* Sr2SnTe2S2 (P21/m): r2SCAN+rVV10 E(VB) − E(VB−1) 0.55 eV
* Lu2AlSi2 (Immm): r2SCAN meta-GGA CIELAB lightness L* 76, CIE 1976 a* coordinate 1, yellowness (b*) 0.00, chroma C* 1
* C$_{12}$H$_{8}$CdI$_{2}$N$_{4}$O (P2$_{1}$): r2SCAN+rVV10 mean Cd Bader volume 19.2 Å^3, mean C Bader volume 9.9 Å^3, mean O Bader volume 14.3 Å^3, mean N Bader volume 14.4 Å^3, mean H Bader volume 6.7 Å^3, mean I Bader volume 55.0 Å^3
* Ta$_{2}$Nb$_{5}$Ru (Pbam): r2SCAN meta-GGA real part of the dielectric function at 633 nm -4.2, optical dielectric constant (imaginary part, 633 nm) 25
* MgCo$_{2}$SbO$_{6}$ (R3): r2SCAN+U Curie temperature (Tc) 47 K, magnetic transition temperature from mean-field theory (MFT) 57 K, Curie–Weiss temperature 57 K, spin-wave bandwidth 22 meV, spin-wave stiffness 60 meV Å², exchange stiffness 0.70 pJ/m
* La$_{3}$Ag$_{2}$In$_{2}$ (C2/m): r2SCAN meta-GGA compression modulus 52 GPa
* PbHfGeO$_{5}$ (C2/c): r2SCAN meta-GGA number of electrons in occupied 4s states per Ge atom 0.5, occupied Ge 4s band center relative to the valence band maximum -7.49 eV, number of electrons in occupied 4p states per Ge atom 1.0, occupied Ge 4p band center relative to the valence band maximum -4.56 eV, number of electrons in occupied 2p states per O atom 5.0, occupied O 2p band center relative to the valence band maximum -2.73 eV
* CdZrCl$_{6}$ (P-31m): r2SCAN+rVV10 average electron effective mass 6.00 mₑ